Computed values

[HSE06 on r2SCAN geometries] a-InGaZnO4 obtained at a quenching rate of 3 K ps⁻¹, O atom (bonded to 1 In, 1 Ga and 2 Zn; 2.83 Å from the defect) at an O vacancy holding two H (charge +2; as one H on metal and a hydroxyl; the missing O was bonded to 3 In and 1 Zn; nearest metals In at 2.1 Å, In at 2.1 Å, In at 2.6 Å, Zn at 2.7 Å and Ga at 3.2 Å) (remark: such values missed their lab check; a learned potential made the glass): C_Q (e²qQ/h) of ¹⁷O = 2.47 MHz